First-principles data

According to r2SCAN, Ta7Ir6B8 (space group P6/m) has a states at the Fermi level of 0.34 per eV per atom. According to r2SCAN, AuSn2 (space group Pnnm) has a states at the Fermi level of 0.31 per eV per atom. At the r2SCAN level, Y5RuRh4 (space group P4/mmm) shows a states at the Fermi level of 0.36 per eV per atom. According to r2SCAN, CaPt3O4 (space group Pm-3n) has a states at the Fermi level of 0.13 per eV per atom. At the r²SCAN+U level, KMg4Mn6O15 (space group Im-3m) shows a states at the Fermi level of 0.045 per eV per atom. At the r2SCAN level, La6NiRhIr2 (space group R3) shows a states at the Fermi level of 0.70 per eV per atom. At the r2SCAN level, Mg3PtAg2 (space group P-3m1) shows a states at the Fermi level of 0.30 per eV per atom. At the r2SCAN level, Cu2InS3 (space group Fdd2) shows a states at the Fermi level of 0.45 per eV per atom. According to r2SCAN, Mg2Rh2AgZn5 (space group P4/mbm) has a states at the Fermi level of 0.31 per eV per atom. According to r2SCAN, CaYPd2Al4 (space group Amm2) has a states at the Fermi level of 0.46 per eV per atom. At the r2SCAN level, La3Zn2In3 (space group Immm) shows a states at the Fermi level of 0.47 per eV per atom. At the r2SCAN level, Sc2ZrGa9 (space group P4/mmm) shows a states at the Fermi level of 0.37 per eV per atom. At the r2SCAN level, HfVCAs (space group P63mc) shows a states at the Fermi level of 0.18 per eV per atom. According to r2SCAN, Sc2Cu2Ga (space group Immm) has a states at the Fermi level of 0.69 per eV per atom. At the r2SCAN level, Sr2ZnGa (space group P21/m) shows a states at the Fermi level of 0.59 per eV per atom. At the r²SCAN+rVV10 level, TlBa6I5 (space group C2/m) shows a states at the Fermi level of 0.42 per eV per atom.